DFT results

crystal & system & theory & remark & ¹⁷⁷Hf isotropic hyperfine parameter a$_{iso}$ [MHz] & dipolar ¹⁷⁷Hf hyperfine coupling constant T (A∥ = a$_{iso}$ + 2T) [MHz] \\
\hline
monoclinic hafnium oxide & hafnium-site osmium, charge -1, spin 1/2, about C1 symmetry, nucleus: Hf with 7 O at 2.03 to 2.26 Å, 3.33 Å from the atom with the most spin & HSE06 & hardly checked against measurements for such a metal; the isotropic part lacks core polarization & 13.0 & 0.57 \\